DFT results

Ti2VAuC (#123)
functional: DFT-r2SCAN
colour CIELAB (L*): 78
colour CIELAB (a*): -3
colour CIELAB (b*): 2
colour CIELAB (C*): 4

Sc10Sn4N3 (#139)
functional: DFT-r2SCAN
plasma frequency: 2.53 eV
rms Fermi velocity: 2.74 ×10⁵ m/s
resistivity times mean free path: 22.3 ×10⁻¹⁶ Ω m²
lowest plasma frequency: 1.52 eV
highest plasma frequency: 2.91 eV
resistivity times mean free path along best axis: 17.3 ×10⁻¹⁶ Ω m²

UCrB4 (#55)
functional: DFT-r2SCAN
net magnetic moment: 0.00 μB per atom

Tl3HgNp3S8 (P-1)
functional: r²SCAN+rVV10
net magnetic moment: 0.67 μB per atom